First-principles data

Within r2SCAN meta-GGA, SrPdVO5 (P-1) is found to have an electron mass (at 6° from c) of 6.8 m_e and an electron mass (at 7° from [1−10]) of 39 m_e.
Ba2HfTe4 (P21/m, No. 11) was studied in r²SCAN+rVV10, where its electron mass (at 15° from the normal to the ab plane) equals 0.61 m_e, its electron mass (along b) equals 0.83 m_e and its electron mass (at 15° from a) equals 1.1 m_e.
Within r2SCAN meta-GGA, K2PtS2 (Immm) is found to have an electron mass (along a) of 0.36 m_e, an electron mass (along b) of 0.68 m_e and an electron mass (along c) of 30 m_e.
Within r2SCAN meta-GGA, Li2CaNpS4 (I-4m2, No. 119) is found to have an electron mass (in the ab plane) of 4.3 m_e.
Within r2SCAN meta-GGA, Al(IO3)3 (P63, No. 173) is found to have an electron mass (in the ab plane) of 1.0 m_e and an electron mass (along c) of 0.89 m_e.
Within r²SCAN+rVV10, C7H6O2 (P21/c, No. 14) is found to have an electron mass (along c) of 8.4 m_e and an electron mass (along b) of 20 m_e.
Within r²SCAN+rVV10, SiP (R3m, No. 160) is found to have an electron mass (in the ab plane) of 0.25 m_e and an electron mass (along c) of 0.88 m_e.
CeIn2PuSe4 (P2/m, No. 10) was studied in r²SCAN+rVV10, where its electron mass (along a) equals 5.0 m_e, its electron mass (along b) equals 6.8 m_e and its electron mass (normal to the ab plane) equals 37 m_e.
Cs2MgZn2S4 (C2/m) was studied in r²SCAN+rVV10, where its electron mass (along b) equals 0.36 m_e, its electron mass (at 8° from c) equals 0.66 m_e and its electron mass (at 8° from the normal to the bc plane) equals 0.74 m_e.
Within r2SCAN meta-GGA, Na3PdIn2O6 (C2/m, No. 12) is found to have an electron mass (at 3° from a) of 3.1 m_e, an electron mass (at 3° from the normal to the ab plane) of 5.6 m_e and an electron mass (along b) of 6.7 m_e.
Within r2SCAN meta-GGA, K2TiF8 (C2/m, No. 12) is found to have an electron mass (at 8° from the normal to the bc plane) of 5.0 m_e.
C4H4Br4O4Pb3 (Pbcn, No. 60) was studied in r²SCAN+rVV10, where its electron mass (along a) equals 0.96 m_e, its electron mass (along c) equals 1.4 m_e and its electron mass (along b) equals 6.6 m_e.
Within r²SCAN+rVV10, MgCdZn2Se4 (I-42m, No. 121) is found to have an electron mass (in the ab plane) of 0.15 m_e and an electron mass (along c) of 0.16 m_e.
AcInTe2 (R-3m, No. 166) was studied in r²SCAN+rVV10, where its electron mass (in the ab plane) equals 0.42 m_e and its electron mass (along c) equals 0.96 m_e.
TlCr(SO4)2 (P-3, No. 147) was studied in r²SCAN+U, where its electron mass (in the ab plane) equals 24 m_e and its electron mass (along c) equals 40 m_e.
CsLiNpTe3 (Cmcm) was studied in r²SCAN+rVV10, where its electron mass (along a) equals 1.9 m_e and its electron mass (along b) equals 39 m_e.